## AgBGaNaO₄ (I4̄)
HSE06 results
enthalpy of mixing ΔH_mix from the I4̄ end members Ag₂GaBO₄ and Na₂GaBO₄: -3.722 meV/atom